Computed values

Task: estimate the r2SCAN-D4//ωB97X-D3(BJ) result for the polar dissociation of an isolated AlBrI molecule to AlI⁺ and Br⁻ by electron impact (remark: not checked against measurements).
Answer: thermodynamic threshold energy at 0 K 7.94 eV

Q: What does r2SCAN+rVV10 with PBEsol's Born charges and ε∞ give for a (110) superlattice of rock-salt MgO and BeO (7 and 1 cation planes in turn, stress-free, space group Pm, pseudocubic axes a ≤ b, single domain at 0 K and fixed strain) (remark: not checked against measurements; r2SCAN+rVV10 misses the rise in permittivity seen in real (Be,Mg)O films)?
A: The orientationally averaged static dielectric constant is 9.32, the total (electronic + ionic) out-of-plane dielectric constant is 8.90, the static dielectric constant along a is 9.12, the b-axis static dielectric constant is 9.12 and the total (ionic + electronic) dielectric constant in the c direction is 9.73.

Q: What does B3LYP-D4/C-PCM with no outer waters give for aqueous [Fe(C3H5O3)(H2O)4]²⁺ (octahedral, sextet, ligand bound by 1 alcohol O and 1 carboxyl O, protonated at carboxyl O; ligand, in any protonation state: L-lactate)?
A: The highest harmonic vibrational frequency is 3810 cm^-1.

Q: What does DD-r2SCAN give for an Ir substitutional on Hf in baddeleyite-type HfO2 (N↑ − N↓ equivalent to 0 μB at q = -5 and 1 μB at q = -6, higher-lying local minimum at q = -5) (remark: the same atoms are lower as another defect; an unsure charge correction; the host also self-traps holes; such values missed their lab check)?
A: The emission bandwidth at 0 K for hole capture by a center of charge -6 is 0.46 eV.

Task: estimate the r2SCAN result for a defect pair of a F substitutional on O and an O monovacancy in sinoite (Si2N2O) (in the q = -1 charge state) (remark: such values missed their lab check).
Answer: initial-state ΔBE(N 1s) vs. defect-free crystal (single atom at r = 3.1 Å from defect center) -0.46 eV, initial-state ΔBE(N 1s) vs. defect-free crystal (single atom at r = 4.3 Å from defect center) -0.39 eV, initial-state ΔBE(N 1s) vs. defect-free crystal (single atom at r = 4.4 Å from defect center) -0.65 eV, initial-state ΔBE(N 1s) vs. defect-free crystal (single atom at r = 4.5 Å from defect center) -0.34 eV and initial-state ΔBE(O 1s) vs. defect-free crystal (single atom at r = 4.7 Å from defect center) -0.68 eV

Q: What does ωB97M-V//PBE0-D3(BJ) give for the gas-phase reaction ZnBr2 + H2S → ZnBr(SH) + HBr (remark: not checked against measurements)?
A: The enthalpy change of the reaction at 298 K is 46.4 kJ mol⁻¹, the ΔrG (298 K, 1 bar) is 43 kJ mol⁻¹, the ΔrG (500 K, 1 bar) is 40 kJ mol⁻¹ and the ΔrG (700 K, 1 bar) is 37 kJ mol⁻¹.

Q: What does LAK ΔSCF on r2SCAN geometries give for an O atom (neighbours Ga at 1.80 Å (which has 4 O), Zn at 1.88 Å (4 O), Ga at 2.02 Å (5 O)) in amorphous Ga-Zn-O with Ga:Zn = 2:1 (sample 1, generated by quenching, no defect introduced) (remark: not checked against measurements; a learned potential made the glass)?
A: The oxygen 1s core-level binding energy minus its mean value in the film without defects is -0.08 eV.

Task: estimate the DD-RSH-CAM result for a Mo substitutional on B in cubic BAs (F-43m, No. 216).
Answer: most positive stable charge state 1 e and lowest stable charge state -1 e

Task: estimate the PBE0-D3(BJ)//ωB97X-D3(BJ) result for the F-loss channel forming WF4⁻ in DEA to gaseous WF5 (remark: not checked against measurements).
Answer: thermodynamic threshold energy at 0 K 2.71 eV

Q: What does rev-vdW-DF2//r2SCAN+rVV10 give for the reaction Mg(OiPr)* + Cl* + iPrOH(g) → Mg(OiPr)2* + HCl(g) at a top Mg atom (originally bonded to 5 Cl) on MgCl2 surface with (10-14) orientation (1.56 nm² surface cell) (remark: not checked against measurements)?
A: The reaction energy of the ligand's uptake is 0.32 eV.

Task: estimate the r2SCAN + a Boltzmann size-effect model result for rock-salt NbC (Fm-3m, No. 225) ((111) single crystal, transport along [10-1], fully diffuse surface scattering (p = 0)) (remark: not checked against measurements; its bulk resistivity comes from a calculation that missed its lab check).
Answer: electrical resistivity as a 5 nm thin film at 295 K 32.7 μΩ·cm, electrical resistivity as a 10 nm thin film at 295 K 28.3 μΩ·cm and electrical resistivity as a 20 nm thin film at 295 K 26.3 μΩ·cm

Q: What does BEEF-vdW on rev-vdW-DF2 geometries give for an ordered monolayer of the alkene C4H8 (Si-H* + R-CH=CH2 → Si-CH2CH2R*, R = ethyl) on Si(100)-(2×1):H with one H per dimer Si (3.38 molecules/nm², 2 per cell) (remark: not checked against measurements)?
A: The monolayer formation energy per molecule from the uncoated substrate and the vapor (negative values favorable) is -1.27 eV.

Q: What does PBEsol (partly with r2SCAN force constants) + T-matrix and Boltzmann transport give for a Cr substitutional on C in 3C-SiC (charge state +1, 3 unpaired electrons, off-site Cr resembling a vacancy-interstitial pair, free-carrier scattering neglected, defect concentration 1 × 10²⁰ cm⁻³) (remark: the same calculation in r2SCAN missed its lab check on dopants that give free carriers; the defect's scattering is probably a little low; leaves out scattering by the defect's spin or reorientation; may not be converged in the phonon mesh)?
A: The reduction in lattice thermal conductivity at 300 K is 71 % and the additional thermal resistivity at 300 K is 5.0 m K/kW.

Task: estimate the HSE06 on r2SCAN geometries result for a Ga atom (bonded to 4 O at 1.81 to 1.87 Å) in amorphous In-Ga-O with In:Ga = 1:5 (sample 1, generated by quenching, no defect introduced) (remark: such values missed their lab check; a learned potential made the glass).
Answer: ⁷¹Ga quadrupole coupling C_Q (eQV_zz/h) -15.4 MHz

Q: What does r2SCAN give for diffusion of interstitial Na in zircon-type HfSiO4 (path: the lowest for long-range travel along one line, charge +1) (remark: not checked against measurements)?
A: The Em(ΔV/V0 = -1.5%, hydrostatic strain) is 0.181 eV, the Em(ΔV/V0 = +1.5%, hydrostatic strain) is 0.158 eV, the migration barrier Em (ε_biaxial = -2%, (001) plane) is 0.225 eV, the migration barrier Em (ε_biaxial = +2%, (001) plane) is 0.120 eV, the diffusion barrier for the most favourable orientation under uniaxial [100] loading, strain -1% is 0.219 eV and the diffusion barrier for the most favourable orientation under uniaxial [100] loading, strain +1% is 0.191 eV.

Q: What does r2SCAN ΔSCF give for a Ti atom (bonded to 5 N at 1.94 to 2.12 Å; 4.1 Å from the defect's centre; 0.3 Å into the electrode from the electrode's outer plane) at H on O's site (2.6 Å into the amorphous HfO2 from the electrode's outer plane) in a stack of TiN(001)/amorphous HfO2/TiN(001) with an excess of 5.2 O atoms nm⁻² (remark: atoms' shifts narrowly missed their lab check; one small model of the interface; the stack has a lower, rebuilt form; atoms move off their sites)?
A: The ΔEB(Ti 2p) relative to the same atom in the defect-free system is -0.58 eV.

Q: What does PBEsol give for interstitial N at the coincidence interface of tetragonal MoSi2(110) with N-terminated TiN(111) (solute coverage 1 atom per 0.71 nm², 4:9 coincidence cell, 0.1° rotation, TiN strained 0.9% and 0.6%) (remark: the same calculation in r2SCAN missed its lab check; an idealized interface, with no sites tried inside the TiN; the fracture surfaces are metastable)?
A: The Rice-Wang ΔW_sep per solute, solute retained on the cleaved TiN surface (< 0 embrittling) is 0.37 eV.

Task: estimate the RPBE result for one Al adatom on Al(111) with substitutional Ge at x = 0.25 in the first atomic layer (remark: the same calculation in r2SCAN+rVV10 missed its lab check on metal adatoms; the added element's arrangement is assumed).
Answer: adatom adsorption energy E_ads (gas-phase atom as zero, negative if bound) -2.455 eV

Task: estimate the harmonic transition-state theory on RPBE//rev-vdW-DF2 result for conversion of the ring species cyclo[C(CH2CH3)CH2CH2CH2CH]* to cyclo[C(CH2CH3)CH2CH2CHCH]* with release of H* onto Ru(10-15).
Answer: base-10 logarithm of the forward reaction rate constant in s⁻¹ at 200 °C 11.9, base-10 logarithm of the forward reaction rate constant in s⁻¹ at 300 °C 12.1, base-10 logarithm of the forward reaction rate constant in s⁻¹ at 400 °C 12.4, log10 of the reverse rate constant in s⁻¹ at 300 °C, per site at unit coverages 7.2 and log10 of the reactive sticking probability at 300 °C -1.6

Task: estimate the RPBE on r2SCAN+rVV10 geometries result for a polar Pca2_1 Hf0.5Zr0.5O2(001) slab between the (0001) faces of two rhenium electrodes shorted together (cation-ordered monodomain film of 8 cation layers, hcp Re electrodes strained to the film lattice, sharp interfaces, P relative to cubic fluorite) (remark: not checked against measurements; the electrode is strained by up to 5.5%).
Answer: internal electric field along the film normal (positive along the polarization) 3.2 MV/cm

Q: What does r2SCAN-D4//ωB97X-D3(BJ) give for the gas-phase DEA reaction AlH2Cl + e⁻ → AlH2 + Cl⁻ (remark: not checked against measurements)?
A: The thermodynamic threshold energy at 0 K is 1.48 eV.

Task: estimate the RPBE//rev-vdW-DF2 result for the reaction SiN(CH3)2* + H* → HN(CH3)2* + Si* on Si-terminated TiSi(210) (axes b < c < a) (remark: not checked against measurements).
Answer: reaction energy with each species adsorbed separately -0.28 eV

Q: What does HSE06 on r2SCAN geometries give for an In atom (bonded to 4 O; to 5 O without the defect; 2.22 Å from the defect) at an O vacancy holding one H (charge +1; as H on metal; the missing O was bonded to 1 In, 1 Ga and 2 Zn; nearest metals Ga at 1.9 Å, In at 2.2 Å, Zn at 2.3 Å, Zn at 2.5 Å and Zn at 3.6 Å) in a-InGaZnO4 (cooling rate 270 K/ps) (remark: such values missed their lab check, which had only other elements; a learned potential made the glass; includes a lasting rearrangement of the glass)?
A: The C_Q(¹¹⁵In) is -332 MHz.

Task: estimate the harmonic transition-state theory on RPBE//rev-vdW-DF2 result for the reaction Rh(acac)* → Rh* + acac* on Al/Rh-terminated RhAl(110) (acac: acetylacetonate) (remark: an earlier saddle may be higher).
Answer: base-10 logarithm of the forward reaction rate constant in s⁻¹ at 200 °C 6.3, base-10 logarithm of the forward reaction rate constant in s⁻¹ at 300 °C 7.6, base-10 logarithm of the forward reaction rate constant in s⁻¹ at 400 °C 8.5 and log10 of the reverse rate constant in s⁻¹ at 300 °C, per site at unit coverages 10.5